Simulation summary

arsenic vacancy near the Al2O3/In0.5Ga0.5As(110) interface, site 3.1 Å inside In0.5Ga0.5As from interface 1, where the upper (110) face of In0.5Ga0.5As meets Al2O3, with 2 Ga and 2 In nearest neighbours
functional: r2SCAN
remark: one site in one model; shallow levels aren't counted; includes a wider rearrangement of the stack
lowest-energy charge state with the Fermi level at the In0.5Ga0.5As valence band edge: 1 e
stable charge state at the CBM of In0.5Ga0.5As: 0.00 e